DFT results

Q: What does r2SCAN meta-GGA give for a Zn atom (bonded to 4 O; 2.96 Å from the defect) at an O vacancy holding two H (charge 0; as two H on metals; the missing O was bonded to 2 In and 2 Zn; nearest metals Zn at 2.1 Å, Zn at 2.2 Å, In at 2.2 Å, In at 2.5 Å and Zn at 3.5 Å) in amorphous multicomponent oxide with In, Ga and Zn cations in a mole ratio of 1:1:2 (remark: such values missed their lab check; a learned potential made the glass)?
A: The quadrupole coupling C_Q of ⁶⁷Zn is 23.1 MHz and the field-gradient asymmetry η is 0.08.

Q: What does r2SCAN meta-GGA give for a Zn atom (bonded to 4 O; to 5 O without the defect; 2.07 Å from the defect) at an O vacancy (charge 0; the missing O was bonded to 1 In, 1 Ga and 2 Zn; nearest metals Zn at 2.1 Å, Ga at 2.2 Å, In at 2.3 Å, Zn at 2.4 Å and Zn at 3.0 Å) in amorphous InGaZnO₄ with a low mass density of 4.75 g cm⁻³ (remark: such values missed their lab check; a learned potential made the glass)?
A: The quadrupole coupling C_Q of ⁶⁷Zn is -19.1 MHz and the field-gradient asymmetry η is 0.68.

Task: estimate the HSE06 on r2SCAN geometries result for a Zn atom (bonded to 5 O; to 4 O without the defect; 2.50 Å from the defect) at an O vacancy holding two H (charge +2; as one H on metal and a hydroxyl; the missing O was bonded to 4 Zn; nearest metals Zn at 2.0 Å, Zn at 2.3 Å, Zn at 2.3 Å, Zn at 2.3 Å and Zn at 3.5 Å) in amorphous multicomponent oxide with In, Ga and Zn cations in a mole ratio of 1:1:4 (remark: such values missed their lab check; a learned potential made the glass).
Answer: quadrupole coupling C_Q of ⁶⁷Zn -14.0 MHz

Task: estimate the LAK on r2SCAN geometries result for a Zn atom (bonded to 5 O at 1.94 to 2.19 Å) in amorphous gallium zinc oxide with an atomic Ga:Zn ratio of 1:1 (pristine structure from quench run 2) (remark: such values missed their lab check; a learned potential made the glass).
Answer: quadrupole coupling C_Q of ⁶⁷Zn 9.3 MHz